First-principles data

| formula | case | theory | remark | core-level Mo 3d5/2 binding energy (from the Fermi level, calibrated to one measured line) [eV] | core-level Mo 3d5/2 binding-energy shift (relative to the substrate's own line) [eV] |
|---|---|---|---|---|---|
| Mo(110)-(2×1)-O (θ = 1/2, 3-fold hollow sites) | surface Mo atom (bonded to O and 10 Mo, and to F of the adsorbate; 1.1 Å below the adsorbate-free surface's top heavy atom) beside intact adsorbed HfF4, θ = 0.89 nm⁻² | RPBE ΔSCF on r²SCAN+rVV10 geometries | its lab check passed, but had no case like this | 228.09 | 0.19 |